Relaxed structures from a DFT study of Ta on Ge's site in Ge4Se3S (P-1)

They can include metastable forms and reference structures, such as a clean host or a free molecule. Learned potentials proposed many of the starting structures, and made any amorphous part.

A periodic cell (Ge31S8Se24Ta, charge +1, atomic moments summing to 1.3 μB), relaxed in r2SCAN+rVV10:
64
Lattice="-11.7588 0.0165 -0.0215 3.5389 -2.9523 -10.8487 -3.7098 -11.5476 0.0072" pbc="T T T"
Ge -3.709 -10.268 -10.311
Ge -11.734 -13.41 -9.528
Ge -5.827 -13.413 -9.501
Ge -9.309 -10.545 -9.489
Ge -1.069 -7.661 -9.469
Ge -6.965 -7.636 -9.523
Ge 1.318 -4.756 -9.463
Ge -4.506 -4.806 -9.444
Se -5.956 -10.874 -9.268
Se -8.334 -13.802 -9.185
Se -2.482 -13.758 -9.225
Se -0.092 -10.902 -9.241
Se -9.459 -8.016 -9.235
Se -3.567 -7.987 -9.234
Se -7.041 -5.112 -9.199
Se -1.184 -5.127 -9.19
S -8.772 -10.903 -7.083
S -4.091 -5.155 -7.059
S -9.946 -5.126 -7.105
Se -6.531 -7.973 -7
Se -0.63 -8.036 -6.954
Se -7.593 -2.174 -7.027
Se -1.721 -2.222 -6.979
Ge -6.395 -10.515 -6.753
Ge -8.765 -13.294 -6.704
Ge -11.913 -10.577 -6.724
Ge -4.02 -7.575 -6.701
Ge -9.884 -7.526 -6.742
Ge -1.719 -4.771 -6.696
Ge -7.587 -4.719 -6.715
Ge 0.877 -2.169 -6.707
S -2.366 -11.402 -6.266
Ge -7.832 -6.955 -4.26
Ge -1.857 -7.095 -4.249
Ge -5.465 -3.939 -4.167
Ge -3.04 -1.251 -4.246
Ta -13.097 -12.252 -4.113
Ge -4.244 -9.817 -4.068
Ge -10.252 -9.621 -4.12
Ge 0.326 -3.881 -4.082
Se -10.464 -12.128 -3.922
Se -5.355 -6.492 -3.872
S -9.129 -3.205 -3.89
S -7.819 -9.321 -3.833
Se -11.199 -6.444 -3.834
S -3.075 -3.612 -3.801
Se -4.171 -12.318 -3.601
S -1.861 -9.603 -3.588
Se -3.606 -0.679 -1.752
Se -2.437 -6.538 -1.718
Se -8.405 -6.301 -1.686
Se -6.048 -3.484 -1.695
Se -4.864 -9.367 -1.633
Se -10.699 -9.3 -1.592
Se -11.878 -3.611 -1.567
Ge -7.385 -9.708 -1.488
Ge -8.563 -3.684 -1.525
Ge -6.12 -0.97 -1.451
Se -9.479 -0.639 -1.527
Ge -4.911 -6.854 -1.386
Ge -2.624 -4.008 -1.396
Ge -10.898 -6.78 -1.313
Ge -13.186 -9.664 -1.159
Ge -0.198 -1.122 -1.021

A periodic cell (Ge31S8Se24Ta, charge -2, atomic moments summing to 0.6 μB), relaxed in r2SCAN+rVV10 with forces of up to 0.16 eV/Å left:
64
Lattice="-11.7588 0.0165 -0.0215 3.5389 -2.9523 -10.8487 -3.7098 -11.5476 0.0072" pbc="T T T"
Ge -6.956 -7.668 -9.572
Ge -11.712 -13.439 -9.466
Ge -3.512 -10.464 -9.495
Ge -1.06 -7.682 -9.45
Ge -5.75 -13.447 -9.409
Ge -9.386 -10.601 -9.384
Ge -4.388 -4.812 -9.36
Ge 1.423 -4.783 -9.403
Se -3.612 -7.921 -9.273
Se -6.015 -10.908 -9.227
Se -9.468 -8.053 -9.218
Se -6.949 -5.127 -9.246
Se -1.087 -5.139 -9.164
Se -8.256 -13.818 -9.117
Se -2.39 -13.792 -9.033
Se -0.133 -10.989 -8.962
S -3.233 -10.745 -7.125
Se -6.515 -8.01 -7.057
S -9.88 -5.214 -7.078
S -8.871 -10.897 -7.034
S -3.999 -5.142 -7.005
Se -0.699 -8.068 -6.948
Se -7.489 -2.331 -6.913
Se -1.539 -2.229 -6.897
Ge -6.478 -10.533 -6.722
Ge -9.945 -7.625 -6.692
Ge -3.973 -7.573 -6.739
Ge -7.48 -4.926 -6.73
Ge -8.67 -13.291 -6.614
Ge -1.548 -4.796 -6.637
Ge -2.717 -13.123 -6.539
Ge -0.945 -10.804 -6.516
Ta -8.859 -1.446 -4.895
Ge -10.988 -3.52 -4.543
Ge -10.32 -9.719 -4.165
Ge -7.947 -6.913 -4.17
Ge -7.01 -12.602 -4.063
Ge -2.002 -6.902 -4.131
Ge -5.47 -3.887 -4.09
Ge -4.545 -9.629 -4.045
S -8.732 -3.777 -4.038
Se -10.185 -12.288 -3.941
Se -11.297 -6.618 -3.897
Se -4.551 -12.144 -3.786
S -7.908 -9.317 -3.799
S -2.135 -9.296 -3.804
Se -5.423 -6.448 -3.837
S -3.103 -3.48 -3.77
Se -9.489 -0.777 -2.339
Se -11.796 -3.525 -1.84
Se -10.807 -9.468 -1.662
Se -8.434 -6.444 -1.674
Ge -13.323 -9.913 -1.579
Se -4.981 -9.278 -1.554
Se -2.506 -6.401 -1.631
Ge -8.547 -3.886 -1.591
Se -6.007 -3.553 -1.622
Se -3.732 -0.603 -1.579
Ge -10.958 -6.884 -1.461
Ge -7.526 -9.609 -1.415
Ge -2.516 -3.848 -1.434
Ge -0.095 -1.072 -1.411
Ge -6.248 -0.994 -1.397
Ge -5.02 -6.735 -1.342

A periodic cell (Ge31S8Se24Ta, charge -3), relaxed in r2SCAN+rVV10 with forces of up to 0.17 eV/Å left:
64
Lattice="-11.7588 0.0165 -0.0215 3.5389 -2.9523 -10.8487 -3.7098 -11.5476 0.0072" pbc="T T T"
Ge -6.967 -7.734 -9.551
Ge -3.476 -10.527 -9.528
Ge -5.742 -13.524 -9.399
Ge -11.68 -13.434 -9.423
Ge -9.393 -10.629 -9.383
Ge -1.035 -7.685 -9.42
Ge -4.404 -4.88 -9.371
Ge 1.416 -4.759 -9.407
Se -5.988 -10.967 -9.269
Se -3.592 -7.979 -9.275
Se -8.267 -13.885 -9.151
Se -9.468 -8.085 -9.181
Se -6.959 -5.19 -9.248
Se -1.098 -5.126 -9.186
Se -2.371 -13.774 -9.051
Se -0.101 -11.011 -8.895
S -3.221 -10.779 -7.147
Se -6.495 -8.096 -7.056
S -9.887 -5.195 -7.089
S -8.816 -10.976 -7.047
S -4.001 -5.194 -7.021
Se -0.715 -8.009 -6.947
Se -7.486 -2.416 -6.871
Se -1.582 -2.267 -6.902
Ge -6.422 -10.62 -6.769
Ge -10.006 -7.593 -6.66
Ge -3.961 -7.621 -6.749
Ge -7.481 -5.002 -6.735
Ge -4.948 -1.827 -6.658
Ge -2.679 -13.049 -6.553
Ge -1.541 -4.822 -6.642
Ge -0.97 -10.96 -6.361
Ta -8.861 -1.475 -4.88
Ge -10.975 -3.392 -4.472
Ge -10.322 -9.735 -4.173
Ge -7.955 -6.916 -4.18
Ge -7.001 -12.612 -4.075
Ge -4.516 -9.634 -4.055
Ge -2.015 -6.885 -4.109
Ge -5.484 -3.887 -4.074
S -8.715 -3.862 -4.049
Se -10.182 -12.304 -3.934
Se -11.317 -6.605 -3.89
Se -4.543 -12.155 -3.779
S -7.906 -9.326 -3.797
S -2.13 -9.267 -3.758
Se -5.433 -6.452 -3.838
S -3.104 -3.486 -3.762
Se -9.484 -0.79 -2.327
Se -11.795 -3.517 -1.793
Se -10.803 -9.477 -1.671
Se -8.44 -6.461 -1.672
Se -4.973 -9.287 -1.57
Se -2.512 -6.374 -1.609
Ge -8.569 -3.902 -1.627
Se -6.012 -3.563 -1.612
Se -3.724 -0.612 -1.592
Ge -13.321 -9.908 -1.548
Ge -10.963 -6.9 -1.462
Ge -7.512 -9.615 -1.424
Ge -2.532 -3.822 -1.425
Ge -0.084 -1.052 -1.397
Ge -6.243 -1.001 -1.396
Ge -5.026 -6.744 -1.343

A periodic cell (Ge31S8Se24Ta, charge +1, atomic moments summing to 1.3 μB), relaxed in r2SCAN+rVV10 with forces of up to 0.13 eV/Å left:
64
Lattice="-11.7588 0.0165 -0.0215 3.5389 -2.9523 -10.8487 -3.7098 -11.5476 0.0072" pbc="T T T"
Ge -11.782 -13.417 -9.501
Ge -5.831 -13.416 -9.466
Ge -3.506 -10.508 -9.496
Ge -6.963 -7.633 -9.542
Ge -9.33 -10.597 -9.408
Ge -1.077 -7.709 -9.45
Ge -4.468 -4.776 -9.383
Ge 1.374 -4.816 -9.387
Se -8.336 -13.793 -9.165
Se -6.005 -10.882 -9.212
Se -9.46 -8.055 -9.234
Se -3.597 -7.988 -9.204
Se -7.014 -5.09 -9.234
Se -0.107 -10.944 -9.057
Se -1.133 -5.176 -9.142
Se -2.462 -13.823 -9.018
S -3.113 -10.85 -7.083
S -9.929 -5.222 -7.062
S -8.869 -10.896 -7.041
Se -6.547 -7.932 -7.024
S -4.054 -5.113 -7.014
Se -0.649 -8.095 -6.92
Se -7.527 -2.254 -6.949
Se -1.671 -2.192 -6.939
Ge -6.494 -10.482 -6.71
Ge -9.859 -7.644 -6.716
Ge -4.021 -7.531 -6.685
Ge -7.551 -4.864 -6.739
Ge -1.656 -4.748 -6.654
Ge -8.695 -13.297 -6.645
Ge -2.9 -13.174 -6.589
Ge -0.786 -10.613 -6.648
Ta -8.776 -1.38 -4.779
Ge -10.206 -9.676 -4.158
Ge 0.358 -4.027 -4.178
Ge -4.452 -9.676 -4.064
Ge -7.905 -6.934 -4.142
Ge -2.094 -6.882 -4.107
Ge -5.415 -3.957 -4.142
Ge -3.186 -1.121 -4.107
S -8.971 -3.643 -3.997
Se -10.132 -12.228 -3.938
Se -4.411 -12.227 -3.843
S -7.832 -9.328 -3.779
S -2.047 -9.281 -3.817
Se -11.323 -6.518 -3.84
Se -5.394 -6.5 -3.818
S -3.052 -3.547 -3.77
Se -9.402 -0.726 -2.255
Se -10.769 -9.36 -1.676
Se -8.373 -6.419 -1.651
Se -11.822 -3.562 -1.703
Se -5.988 -3.553 -1.661
Se -4.912 -9.334 -1.559
Se -2.491 -6.457 -1.594
Se -3.608 -0.664 -1.609
Ge -13.264 -9.817 -1.55
Ge -8.484 -3.877 -1.547
Ge -7.44 -9.678 -1.396
Ge -2.587 -3.907 -1.4
Ge -6.13 -1.023 -1.39
Ge -0.064 -1.05 -1.436
Ge -10.878 -6.82 -1.341
Ge -4.998 -6.795 -1.31

A periodic cell (Ge71S18Se54Ta, charge +3), relaxed in r2SCAN+rVV10:
144
Lattice="7.2487 8.5952 -10.8559 7.1351 8.7137 10.8612 10.3895 -8.62 10.8881" pbc="T T T"
S 5.47 6.361 -7.043
Ge 7.822 6.734 -6.651
Ge 10.364 9.846 -6.499
Ge 10.059 7.543 -4.153
Ge 7.58 4.609 -4.103
Se 10.109 5.011 -3.847
S 12.44 7.948 -3.801
Se 11.837 10.862 -1.71
Se 4.709 2.129 -1.603
Se 10.588 2.159 -1.604
Se 7.129 4.978 -1.576
Se 13.006 5.08 -1.619
Se 9.537 7.959 -1.647
Ge 11.752 13.39 -1.464
Ge 2.189 1.79 -1.397
Ge 8.065 1.83 -1.384
Ge 13.931 1.839 -1.416
Ge 12.891 7.631 -1.422
Ge 9.316 10.478 -1.441
Ge 4.604 4.667 -1.318
Ge 10.495 4.695 -1.345
Ge 7.248 7.354 -0.689
Ge 14.268 4.01 1.235
Ge 10.929 6.86 1.301
Ge 6.009 1.066 1.407
Ge 11.975 1.066 1.361
Ge 8.441 3.841 1.377
Ge 16.729 6.816 1.379
Ge 13.298 9.725 1.41
Ge 15.654 12.65 1.379
Ge 17.863 1.065 1.502
Se 11.782 3.594 1.604
Se 8.382 6.438 1.577
Se 14.2 6.526 1.606
Se 10.77 9.377 1.611
Se 13.135 12.267 1.624
Se 9.51 0.66 1.736
Se 15.379 0.679 1.704
Se 5.921 3.6 1.678
Se 16.651 9.344 1.664
Se 15.547 15.186 1.739
Se 3.524 0.704 1.813
Se 17.724 3.57 1.804
S 14.678 3.662 3.663
S 10.075 -2.256 3.826
S 8.911 3.597 3.769
Se 11.233 6.507 3.816
S 7.837 9.357 3.788
S 13.711 9.361 3.792
Se 10.16 12.249 3.832
S 4.175 -2.23 3.856
Se 6.518 0.709 3.902
Se 12.502 0.685 3.923
S 3.062 3.63 3.873
Se 17.12 6.447 3.922
Se 16.045 12.283 3.884
Ge 14.906 1.341 4.036
Ge 12.471 -1.945 4.138
Se 18.171 0.729 4.077
Ge 11.297 3.97 4.099
Ge 13.752 6.944 4.115
Ge 10.245 9.7 4.112
Ge 12.682 12.635 4.119
Ge 6.569 -1.868 4.153
Ge 9.001 1.208 4.198
Ge 16.992 3.948 4.185
Ge 5.46 3.984 4.184
Ge 7.862 6.974 4.154
Ge 16.093 9.732 4.158
Ta 16.684 1.596 6.324
Ge 11.131 1.597 6.484
Ge 6.195 -3.995 6.74
Ge 8.67 -1.08 6.707
Ge 5.148 1.774 6.692
Ge 7.59 4.776 6.747
Ge 13.567 4.797 6.711
Ge 19.329 4.867 6.729
Ge 12.038 -4.067 6.803
Ge 14.221 -1.144 6.752
Ge 9.91 7.563 6.774
Ge 15.809 7.659 6.773
Ge 12.373 10.51 6.759
Ge 18.259 10.544 6.757
S 16.68 -0.566 6.869
Se 14.004 2.19 6.875
Se 19.17 2.241 6.89
Se 8.718 -3.611 7.012
S 11.092 -0.742 7.027
Se 7.663 2.218 6.985
S 9.978 5.139 7.027
Se 12.447 7.949 7.002
Se 18.334 7.998 7.038
Se 14.565 -3.626 7.058
S 15.898 5.228 7.05
S 21.706 5.163 7.061
S 14.755 10.906 7.096
S 20.642 10.902 7.079
Se 16.57 2.199 8.916
Se 10.718 2.165 9.034
Se 8.195 -0.691 9.196
Se 14.066 -0.704 9.237
Se 12.991 5.042 9.184
Se 7.041 5.092 9.228
Se 18.841 5.107 9.223
Se 9.21 -6.448 9.291
Se 11.627 -3.564 9.289
Se 9.49 7.965 9.269
Se 15.367 7.995 9.266
Se 21.242 8.012 9.282
Ge 14.097 1.839 9.445
Ge 10.469 4.682 9.364
Ge 16.335 4.722 9.399
Ge 9.11 -3.91 9.519
Ge 11.515 -1.006 9.459
Ge 8.21 1.835 9.461
Ge 6.972 7.619 9.509
Ge 12.856 7.585 9.509
Ge 18.73 7.645 9.54
Ge 14.278 4 12.217
Ge 20.177 3.958 12.208
Ge 15.348 -1.774 12.258
Ge 11.923 1.078 12.3
Ge 17.789 1.087 12.321
Ge 16.748 6.832 12.331
Ge 22.63 6.798 12.342
Ge 13.02 -4.721 12.383
Ge 10.831 6.897 12.372
Se 12.855 -2.167 12.51
Se 15.266 0.762 12.476
Se 11.763 3.619 12.478
Se 17.65 3.611 12.461
Se 14.217 6.537 12.518
Se 20.099 6.502 12.512
Se 15.758 -2.082 14.746
S 12.357 0.714 14.67
Se 14.68 3.657 14.718
Ge 12.436 -1.703 15.009
Ge 14.741 1.108 14.991
Ge 17.216 4.026 14.984
Ge 11.348 4.051 14.979
Ge 14.416 -0.999 17.642
Ge 16.876 1.909 17.66
Se 16.949 -0.642 17.898
S 19.261 2.247 17.985

A periodic cell (Ge71S18Se54Ta, charge +1, atomic moments summing to 1.3 μB), relaxed in r2SCAN+rVV10:
144
Lattice="7.2487 8.5952 -10.8559 7.1351 8.7137 10.8612 10.3895 -8.62 10.8881" pbc="T T T"
S 5.482 6.365 -7.012
Se 7.811 9.296 -6.794
Ge 7.85 6.683 -6.6
Ge 10.394 9.835 -6.535
Ge 7.553 4.634 -4.113
Ge 10.048 7.6 -4.134
Se 10.081 5.057 -3.831
S 12.434 7.992 -3.791
Se 9.44 8.007 -1.685
Se 11.869 10.879 -1.678
Se 4.709 2.164 -1.587
Se 10.58 2.208 -1.595
Se 7.097 5.136 -1.637
Se 12.998 5.11 -1.613
Ge 6.908 7.688 -1.519
Ge 9.324 10.53 -1.47
Ge 2.184 1.832 -1.386
Ge 8.05 1.884 -1.378
Ge 13.924 1.873 -1.407
Ge 12.88 7.66 -1.423
Ge 11.758 13.412 -1.444
Ge 4.602 4.709 -1.33
Ge 10.482 4.742 -1.325
Ge 14.268 4.017 1.288
Ge 10.842 6.85 1.346
Ge 6.01 1.089 1.394
Ge 11.968 1.091 1.391
Ge 8.462 3.943 1.433
Ge 16.74 6.785 1.417
Ge 13.298 9.724 1.416
Ge 15.653 12.648 1.374
Ge 17.849 1.072 1.541
Se 11.777 3.617 1.63
Se 8.328 6.489 1.62
Se 14.2 6.534 1.617
Se 10.771 9.385 1.613
Se 13.134 12.27 1.63
Se 9.489 0.691 1.718
Se 15.365 0.696 1.748
Se 5.932 3.623 1.666
Se 16.675 9.323 1.662
Se 3.516 0.721 1.776
Se 15.552 15.176 1.752
Se 17.707 3.559 1.902
S 14.638 3.671 3.698
S 4.17 -2.221 3.842
S 10.068 -2.224 3.834
S 8.909 3.601 3.814
S 7.849 9.357 3.78
S 13.726 9.361 3.795
Se 10.161 12.268 3.838
Se 6.493 0.736 3.889
Se 12.48 0.711 3.94
S 3.07 3.63 3.87
Se 11.247 6.526 3.856
Se 16.069 12.259 3.872
Se 17.113 6.443 3.959
Ge 14.906 1.334 4.107
Ge 11.295 3.984 4.139
Ge 7.909 6.941 4.115
Ge 13.771 6.942 4.123
Ge 10.234 9.717 4.107
Ge 16.114 9.716 4.144
Ge 12.685 12.643 4.129
Ge 12.467 -1.906 4.163
Ge 6.556 -1.833 4.151
Ge 8.994 1.194 4.199
Ge 5.464 4.01 4.164
Ge 19.68 6.896 4.178
Ge 16.936 3.923 4.298
Ta 16.778 1.703 6.196
Ge 11.184 1.693 6.572
Ge 6.192 -3.952 6.748
Ge 14.468 -1.095 6.746
Ge 8.69 -1.012 6.721
Ge 5.149 1.819 6.716
Ge 7.586 4.802 6.749
Ge 13.513 4.823 6.747
Ge 19.345 4.836 6.721
Ge 12.05 -4.016 6.807
Ge 9.905 7.593 6.772
Ge 15.764 7.697 6.798
Ge 12.372 10.542 6.778
Ge 18.249 10.577 6.776
Se 13.847 2.23 6.927
Se 19.294 2.266 6.875
Se 8.716 -3.56 7.023
S 11.096 -0.686 7.044
S 16.818 -0.646 6.966
Se 7.671 2.242 7.002
Se 12.439 7.986 7.03
Se 14.565 -3.633 7.056
S 9.97 5.17 7.055
S 21.727 5.181 7.078
S 15.845 5.283 7.081
Se 18.305 8.036 7.052
S 14.755 10.935 7.107
S 20.639 10.942 7.09
Se 16.56 2.243 8.831
Se 10.697 2.215 9.11
Se 8.175 -0.653 9.211
Se 14.026 -0.674 9.233
Se 7.043 5.128 9.241
Se 12.955 5.101 9.229
Se 18.832 5.14 9.215
Se 9.204 -6.406 9.298
Se 11.622 -3.526 9.294
Se 9.481 8.005 9.275
Se 21.233 8.043 9.286
Se 15.347 8.054 9.295
Ge 11.493 -0.962 9.442
Ge 10.441 4.735 9.408
Ge 16.327 4.733 9.405
Ge 9.108 -3.866 9.527
Ge 8.185 1.872 9.487
Ge 14.116 1.866 9.471
Ge 12.834 7.643 9.536
Ge 6.966 7.655 9.533
Ge 18.722 7.668 9.544
Ge 15.352 -1.775 12.228
Ge 14.292 4.008 12.223
Ge 20.165 3.987 12.213
Ge 11.947 1.079 12.31
Ge 17.817 1.083 12.296
Ge 16.753 6.862 12.333
Ge 12.985 -4.691 12.401
Ge 22.633 6.828 12.372
Ge 10.826 6.907 12.359
Se 12.834 -2.145 12.539
Se 15.287 0.77 12.47
Se 11.773 3.629 12.491
Se 17.648 3.63 12.474
Se 14.221 6.547 12.524
Se 20.102 6.53 12.526
Se 15.769 -2.069 14.738
S 12.366 0.726 14.681
Se 14.691 3.67 14.728
Ge 14.756 1.115 14.978
Ge 11.358 4.061 14.987
Ge 17.227 4.056 14.987
Ge 14.422 -0.989 17.648
Ge 16.881 1.939 17.671
Se 16.946 -0.609 17.923
S 19.265 2.289 17.992

A periodic cell (Ge71S18Se54Ta, charge -1, atomic moments summing to 1.2 μB), relaxed in r2SCAN+rVV10:
144
Lattice="7.2487 8.5952 -10.8559 7.1351 8.7137 10.8612 10.3895 -8.62 10.8881" pbc="T T T"
S 5.548 6.315 -7.025
Se 8.019 9.151 -6.927
Ge 7.955 6.567 -6.696
Ge 7.555 4.61 -4.125
Ge 10.05 7.585 -4.124
S 6.567 7.831 -3.991
Se 9.136 10.835 -3.995
Se 4.183 4.977 -3.874
Se 10.085 5.028 -3.844
S 12.432 7.965 -3.786
Se 9.467 7.968 -1.67
Se 4.707 2.158 -1.62
Se 10.591 2.156 -1.624
Se 7.105 5.102 -1.648
Se 13.001 5.064 -1.613
Ge 6.931 7.666 -1.575
Se 11.878 10.855 -1.649
Ge 9.345 10.509 -1.453
Ge 11.762 13.395 -1.45
Ge 2.18 1.837 -1.418
Ge 8.058 1.841 -1.408
Ge 13.921 1.832 -1.396
Ge 4.603 4.705 -1.375
Ge 12.865 7.612 -1.417
Ge 10.487 4.688 -1.344
Ge 15.671 12.557 1.347
Ge 6.098 1.034 1.359
Ge 11.988 1.015 1.443
Ge 17.836 1.028 1.44
Ge 8.51 3.899 1.433
Ge 14.349 3.928 1.438
Ge 10.865 6.817 1.358
Ge 16.779 6.765 1.445
Ge 13.305 9.675 1.424
Se 9.454 0.667 1.618
Se 5.981 3.574 1.635
Se 11.833 3.569 1.639
Se 8.35 6.448 1.61
Se 14.236 6.466 1.63
Se 16.662 9.321 1.619
Se 10.771 9.356 1.62
Se 13.15 12.219 1.624
Se 3.584 0.665 1.658
Se 15.579 15.094 1.662
Se 15.39 0.701 1.903
Se 17.709 3.484 1.935
S 4.158 -2.244 3.799
S 9.997 -2.245 3.8
S 3.131 3.526 3.834
S 8.946 3.527 3.801
S 14.648 3.666 3.848
Se 5.398 6.493 3.833
S 7.848 9.323 3.763
S 13.752 9.311 3.791
Se 10.169 12.246 3.833
Se 16.082 12.203 3.842
Se 6.518 0.686 3.852
Se 12.34 0.716 3.922
Se 11.266 6.489 3.858
Se 17.13 6.467 3.922
Ge 6.554 -1.866 4.122
Ge 9.073 1.093 4.114
Ge 5.505 3.941 4.128
Ge 11.326 3.928 4.127
Ge 7.92 6.899 4.097
Ge 13.802 6.892 4.119
Ge 16.156 9.623 4.109
Ge 10.231 9.699 4.104
Ge 12.702 12.606 4.119
Ge 12.378 -1.793 4.175
Ge 3.304 1.098 4.168
Ge 19.609 6.889 4.166
Ge 15.117 1.374 4.359
Ge 16.966 3.62 4.393
Ta 17.162 1.537 6.044
Ge 14.578 -1.076 6.615
Ge 8.66 -1.022 6.748
Ge 5.131 1.8 6.723
Ge 10.926 1.808 6.734
Ge 19.395 4.746 6.653
Ge 7.575 4.761 6.75
Ge 15.747 7.63 6.746
Ge 6.195 -3.989 6.753
Ge 12.057 -4.009 6.776
Ge 13.363 4.821 6.758
Ge 9.905 7.566 6.758
Ge 12.374 10.532 6.75
Ge 18.261 10.525 6.753
Se 8.715 -3.58 7.026
Se 7.648 2.211 7.026
Se 13.411 2.259 6.984
S 15.754 5.23 7.024
Se 12.431 7.978 7.03
Se 18.3 7.981 7.03
S 11.037 -0.634 7.065
S 9.961 5.143 7.081
S 21.775 5.169 7.072
S 14.759 10.9 7.083
S 20.648 10.9 7.09
Se 16.488 2.179 8.589
Se 14.06 -0.681 9.13
Se 8.144 -0.678 9.236
Se 10.546 2.232 9.244
Se 7.05 5.117 9.238
Se 18.814 5.07 9.152
Se 9.212 -6.441 9.292
Se 11.632 -3.543 9.276
Ge 16.299 4.624 9.29
Se 12.909 5.116 9.259
Se 9.469 8.006 9.255
Se 15.339 8.014 9.25
Se 21.222 8.005 9.287
Ge 11.534 -0.982 9.421
Ge 14.087 1.854 9.384
Ge 9.118 -3.893 9.533
Ge 8.043 1.863 9.532
Ge 10.39 4.772 9.454
Ge 12.828 7.648 9.537
Ge 18.703 7.596 9.523
Ge 6.954 7.652 9.516
Ge 15.359 -1.817 12.219
Ge 14.302 3.966 12.204
Ge 20.176 3.996 12.219
Ge 11.939 1.059 12.289
Ge 17.821 1.053 12.279
Ge 10.86 6.836 12.301
Ge 16.726 6.837 12.292
Ge 12.969 -4.738 12.393
Se 17.657 3.601 12.447
Ge 22.617 6.876 12.394
Se 12.848 -2.192 12.532
Se 15.289 0.732 12.458
Se 11.785 3.607 12.483
Se 14.195 6.507 12.492
Se 20.092 6.534 12.548
S 12.37 0.729 14.659
Se 14.697 3.632 14.717
Ge 14.756 1.078 14.958
Ge 11.351 4.035 14.975
Ge 17.223 4.049 14.953
Ge 14.423 -1.016 17.64
Ge 16.876 1.927 17.658
Se 16.949 -0.622 17.901
S 19.259 2.282 17.96

A periodic cell (Ge71S18Se54Ta, charge -3), relaxed in r2SCAN+rVV10:
144
Lattice="7.2487 8.5952 -10.8559 7.1351 8.7137 10.8612 10.3895 -8.62 10.8881" pbc="T T T"
S 5.542 6.31 -7.018
Se 8.027 9.126 -6.816
Ge 7.961 6.542 -6.683
Ge 7.52 4.648 -4.151
Ge 13.413 4.622 -4.109
Ge 9.992 7.618 -4.1
S 6.574 7.79 -3.984
Se 9.151 10.84 -3.976
Se 10.046 5.048 -3.854
S 12.389 7.989 -3.795
Se 4.674 2.172 -1.606
Se 10.55 2.175 -1.622
Se 7.08 5.103 -1.638
Se 12.961 5.09 -1.622
Se 9.427 7.99 -1.639
Se 11.861 10.872 -1.636
Ge 6.886 7.655 -1.545
Ge 13.896 1.849 -1.384
Ge 2.138 1.858 -1.398
Ge 8.01 1.871 -1.419
Ge 4.576 4.72 -1.366
Ge 10.447 4.709 -1.353
Ge 12.823 7.64 -1.427
Ge 9.336 10.543 -1.411
Ge 11.734 13.407 -1.439
Ge 6.092 1.027 1.362
Ge 10.869 6.795 1.374
Ge 13.316 9.66 1.44
Ge 15.668 12.554 1.354
Ge 11.991 0.992 1.453
Ge 17.833 1.028 1.506
Ge 8.514 3.874 1.451
Ge 14.388 3.884 1.472
Ge 16.782 6.763 1.45
Se 9.441 0.658 1.587
Se 5.981 3.562 1.645
Se 11.843 3.55 1.626
Se 8.35 6.428 1.628
Se 14.235 6.444 1.617
Se 10.779 9.338 1.637
Se 16.651 9.334 1.59
Se 13.146 12.209 1.637
Se 3.573 0.671 1.671
Se 15.561 15.092 1.672
Se 15.394 0.704 1.953
Se 17.69 3.474 1.981
S 9.964 -2.254 3.788
S 4.144 -2.237 3.801
Se 6.535 0.676 3.846
S 3.115 3.52 3.843
S 8.962 3.502 3.808
Se 5.385 6.488 3.845
S 7.844 9.314 3.755
S 13.772 9.28 3.795
Se 10.163 12.239 3.841
Se 16.087 12.176 3.836
Se 12.274 0.709 3.924
S 14.641 3.662 3.867
Se 11.277 6.457 3.865
Se 17.105 6.534 3.918
Ge 6.548 -1.864 4.109
Ge 9.11 1.058 4.091
Ge 5.476 3.922 4.132
Ge 11.351 3.889 4.114
Ge 7.901 6.891 4.108
Ge 13.824 6.856 4.104
Ge 16.188 9.578 4.087
Ge 10.228 9.697 4.115
Ge 12.709 12.618 4.126
Ge 12.35 -1.779 4.165
Ge 3.309 1.087 4.179
Ge 19.565 6.92 4.166
Ge 15.198 1.406 4.508
Ge 16.928 3.519 4.552
Ta 17.199 1.499 6.093
Ge 14.588 -1.041 6.59
Ge 19.359 4.737 6.635
Ge 5.066 1.815 6.693
Ge 12.037 -4.001 6.773
Ge 8.627 -1.003 6.75
Ge 10.878 1.84 6.767
Ge 7.545 4.774 6.758
Ge 13.341 4.827 6.766
Ge 9.869 7.58 6.769
Ge 15.707 7.64 6.757
Ge 21.646 7.583 6.786
Ge 18.223 10.545 6.756
Ge 12.339 10.552 6.762
Se 8.686 -3.564 7.029
Se 14.545 -3.638 7.022
Se 7.609 2.228 7.022
Se 13.352 2.272 7.013
S 15.727 5.255 7.049
Se 12.392 7.993 7.041
Se 18.268 8 7.037
S 11.001 -0.613 7.077
S 9.934 5.156 7.089
S 21.753 5.182 7.079
S 14.723 10.92 7.074
S 20.613 10.918 7.093
Se 16.492 2.156 8.589
Se 14.03 -0.667 9.117
Se 18.786 5.079 9.147
Se 8.1 -0.649 9.233
Se 7.023 5.132 9.249
Se 9.183 -6.427 9.279
Se 11.608 -3.532 9.276
Se 10.492 2.253 9.265
Ge 16.28 4.607 9.301
Se 12.878 5.136 9.263
Se 9.433 8.026 9.267
Se 15.307 8.042 9.256
Se 21.198 8.018 9.292
Ge 11.513 -0.967 9.428
Ge 14.074 1.861 9.396
Ge 9.091 -3.88 9.547
Ge 7.98 1.894 9.527
Ge 10.358 4.794 9.463
Ge 18.678 7.603 9.53
Ge 6.916 7.673 9.538
Ge 12.797 7.669 9.546
Ge 15.345 -1.835 12.224
Ge 14.29 3.961 12.186
Ge 20.178 3.987 12.222
Ge 17.828 1.033 12.261
Ge 11.929 1.072 12.271
Ge 10.835 6.845 12.306
Ge 16.714 6.83 12.277
Ge 12.912 -4.744 12.398
Se 15.286 0.718 12.449
Se 17.655 3.586 12.442
Ge 22.615 6.912 12.399
Se 12.826 -2.181 12.537
Se 11.775 3.619 12.469
Se 14.182 6.499 12.477
Se 20.08 6.529 12.544
S 12.356 0.763 14.647
Se 14.693 3.629 14.701
Ge 14.742 1.078 14.946
Ge 17.217 4.047 14.946
Ge 11.336 4.035 14.965
Ge 16.84 1.939 17.645
Se 16.923 -0.607 17.909
S 19.223 2.291 17.966
